Formula & System & Functional & Remark & Result \\
\hline
vacuum-separated HfO$_2$ (100) slab containing 6 cation planes and constructed from the antipolar orthorhombic structure (space group Pbca) & indexed on a 10.0 × 5.2 × 5.0 Å cell, with 1 HF taken up on each face per 26 Å² cell & r2SCAN+rVV10 & not checked against measurements & change from the bulk in the spacing between cation layers 1 and 2 (counted from the surface, mean of both faces) -0.2 %; change from the bulk in the spacing between cation layers 2 and 3 (counted from the surface, mean of both faces) 0.1 %; change from the bulk in the spacing between cation layers 3 and 4 (counted from the surface, mean of both faces) -0.1 % \\
slab model of the orthorhombic Pca21 ZrO$_2$ (011) surface (free-standing, 6 cation layers) & polar axis c, with 1 × (OH⁻ added on the positive face and H⁺ added on the negative face) per 38 Å² cell & r2SCAN+rVV10 & not checked against measurements & change from the bulk in the spacing between cation layers 1 and 2 (counted from the polarization's positive face) -22.7 %; change from the bulk in the spacing between cation layers 2 and 3 (counted from the polarization's positive face) 11.6 %; change from the bulk in the spacing between cation layers 3 and 4 (counted from the polarization's positive face) -4.1 %; change from the bulk in the spacing between cation layers 4 and 5 (counted from the polarization's positive face) 6.1 %; change from the bulk in the spacing between cation layers 5 and 6 (counted from the polarization's positive face) -10.4 % \\
slab model of the orthorhombic Pca21 Hf$_{0.5}$Zr$_{0.5}$O$_2$ (101) surface (free-standing, 6 cation layers) & polar axis c, Hf and Zr in alternate planes, with 3 H2O taken up on each face and 1 × (H⁺ taken off on the positive face and H⁺ added on the negative face) per 37 Å² cell & r2SCAN+rVV10 & not checked against measurements & change from the bulk in the spacing between cation layers 1 and 2 (counted from the polarization's positive face) -6.8 %; change from the bulk in the spacing between cation layers 2 and 3 (counted from the polarization's positive face) 2.9 %; change from the bulk in the spacing between cation layers 3 and 4 (counted from the polarization's positive face) -0.3 %; change from the bulk in the spacing between cation layers 4 and 5 (counted from the polarization's positive face) -0.1 %; change from the bulk in the spacing between cation layers 5 and 6 (counted from the polarization's positive face) -1.6 % \\